| formula | case | functional | remark | oxygen-17 quadrupolar coupling C_Q [MHz] |
|---|---|---|---|---|
| a-InGaZnO4 at a low density of 5.24 g/cm³ | O atom (bonded to 1 In and 2 Ga at 1.80 to 2.13 Å), defect-free, melt-quenched sample 1 | HSE06 on r2SCAN geometries | such values missed their lab check; a learned potential made the glass | 4.84 |